## SiO2 on Si(001), O atom (bonded to 2 Si at 1.62 Å with an angle of 132°; 3.8 Å from the defect's centre; 3.0 Å into the amorphous SiO2 from the interface) at a Si dangling bond (backed by three Si, a model of the Pb1 centre) with added Cl (charge 0; at the interface) in a stack
r2SCAN ΔSCF on HSE06 geometries results
remark: atoms' shifts narrowly missed their lab check; one small model of the interface
O 1s BE shift vs. the same atom without the defect: -0.14 eV